GaRhSr (space group P4/nmm); PBEsol; lowest optical phonon at the zone centre (negative if imaginary) 93.21 cm⁻¹
NbGaO$_4$ (space group F$\bar{4}$3m), under uniaxial strain of -0.75% in the [110] direction; r2SCAN; lowest optical phonon at the zone centre (negative if imaginary) -25.86 cm⁻¹; mean electronic relative permittivity 2.350; long-wavelength refractive index (mean over directions) 1.533
cinnabar (HgS) (space group P3221); r2SCAN+D3(BJ); lowest optical phonon at the zone centre (negative if imaginary) 35.79 cm⁻¹
MoSi2-type AlAu$_2$, (001) biaxial strain, ε = -1%; LDA; lowest optical phonon at the zone centre (negative if imaginary) 102.7 cm⁻¹
Pt$_3$Ti$_2$Ca (space group P4/mmm); PBEsol; lowest optical phonon at the zone centre (negative if imaginary) 50.16 cm⁻¹
Cd3HgS2Se2 (space group R3m); PET-MAD-S 1.6 (machine-learned potential); lowest optical phonon at the zone centre (negative if imaginary) 21.53 cm⁻¹
KSbO2 (space group C2/c); r2SCAN; lowest optical phonon at the zone centre (negative if imaginary) 67.13 cm⁻¹; mean lattice thermal conductivity at 300 K 1.950 W/(m K); mean lattice thermal conductivity at 300 K with a single isotope of each element 1.954 W/(m K)
AgCuB$_2$S$_2$Se$_2$ (space group C2), +1.6% biaxial (010) strain at constant perpendicular cell length; r2SCAN; lowest optical phonon at the zone centre (negative if imaginary) 40.95 cm⁻¹; mean electronic relative permittivity 7.978; long-wavelength refractive index (mean over directions) 2.825
BaB$_2$ZrS$_3$O$_3$ (space group P1); PBE0-1/3; lowest optical phonon at the zone centre (negative if imaginary) 79.42 cm⁻¹
Pt2AgGa (space group I4/mmm); PET-OMat-S (machine-learned potential); lowest optical phonon at the zone centre (negative if imaginary) 85.00 cm⁻¹
BSH (space group P21/m), on the lattice of BSF; vdW-DF3-opt1; lowest optical phonon at the zone centre (negative if imaginary) 76.89 cm⁻¹
Rb2LiInBr2Cl4 (space group P-1); MACE-MPA-0 (machine-learned potential); lowest optical phonon at the zone centre (negative if imaginary) 17.33 cm⁻¹
FePdPt2 (space group P4/mmm), -0.75% uniaxial strain along [110]; PET-OMat-S (machine-learned potential); lowest optical phonon at the zone centre (negative if imaginary) 100.3 cm⁻¹
ordered Sb$_{1.5}$P$_{0.5}$As$_2$Ga (space group Imm2); r2SCAN; lowest optical phonon at the zone centre (negative if imaginary) -36.68 cm⁻¹
PtZrSSe$_3$ (space group P3m1), (0001) biaxial strain, ε = +1.5%; rVV10; lowest optical phonon at the zone centre (negative if imaginary) 27.99 cm⁻¹
SnCdO$_3$ (space group P2$_1$/m), under uniaxial strain of -2.25% in the [010] direction; r2SCAN; lowest optical phonon at the zone centre (negative if imaginary) 55.02 cm⁻¹; mean electronic relative permittivity 3.974; long-wavelength refractive index (mean over directions) 1.993
Mn$_2$SrBa$_2$O$_8$ (space group R$\bar{3}$m), (0001) biaxial strain, ε = -1.5%; HSE06; lowest optical phonon at the zone centre (negative if imaginary) -52.32 cm⁻¹
TaNi2P2 (space group P-3m1); MACE-MPA-0 (machine-learned potential); lowest optical phonon at the zone centre (negative if imaginary) 114.7 cm⁻¹
ordered SrAuAs$_{0.75}$P$_{0.25}$ (space group Imm2), -1.5% biaxial (001) strain at constant perpendicular cell length; r2SCAN; lowest optical phonon at the zone centre (negative if imaginary) 26.33 cm⁻¹
Ni$_7$Ag (space group P4/mmm); EAM (force field); lowest optical phonon at the zone centre (negative if imaginary) 62.18 cm⁻¹
Pb$_2$Cu$_2$ScCa (space group P$\bar{3}$m1), (0001) biaxial strain, ε = +1.5%; PBEsol; lowest optical phonon at the zone centre (negative if imaginary) 61.73 cm⁻¹
NaAlAsH (space group P63mc), at 6 GPa; PBEsol+D3(BJ)-ATM; lowest optical phonon at the zone centre (negative if imaginary) 85.41 cm⁻¹; mean electronic relative permittivity 7.101; long-wavelength refractive index (mean over directions) 2.665; birefringence (extraordinary less ordinary index) -0.407
Rh$_2$NiTi$_3$ (space group P4/mmm); HSE06; lowest optical phonon at the zone centre (negative if imaginary) -112.1 cm⁻¹
Mg6SeTe5 (space group R3); PBE0; lowest optical phonon at the zone centre (negative if imaginary) 43.44 cm⁻¹
NbRb$_3$O$_4$ (space group I4/mmm); r2SCAN; lowest optical phonon at the zone centre (negative if imaginary) -577.6 cm⁻¹
AgSn2 (space group Fm-3m), +1.6% biaxial strain in the (111) plane, other dimensions held; PBEsol; lowest optical phonon at the zone centre (negative if imaginary) 84.78 cm⁻¹
LaSrAsS (space group R3m); r2SCAN+D3(BJ)-ATM; lowest optical phonon at the zone centre (negative if imaginary) 97.92 cm⁻¹
Cu2CdSnSSe3 (space group Cm), +2% uniaxial strain along [010]; MACE-MPA-0 (machine-learned potential); lowest optical phonon at the zone centre (negative if imaginary) 51.12 cm⁻¹
ordered PtSe$_{1.2}$Te$_{0.8}$ (space group P3m1), at 1.5 GPa; r2SCAN+D3(BJ); lowest optical phonon at the zone centre (negative if imaginary) 24.88 cm⁻¹
Pt$_5$PdCo$_2$ (space group I4/mmm); r2SCAN; lowest optical phonon at the zone centre (negative if imaginary) 64.03 cm⁻¹
ordered Al$_{0.5}$In$_{0.5}$GaS$_2$Se (space group P1); r2SCAN; lowest optical phonon at the zone centre (negative if imaginary) 45.51 cm⁻¹
spinel In$_2$CdO$_4$ (space group Fd$\bar{3}$m), (111) biaxial strain, ε = -1.2%; PBEsol; lowest optical phonon at the zone centre (negative if imaginary) 76.62 cm⁻¹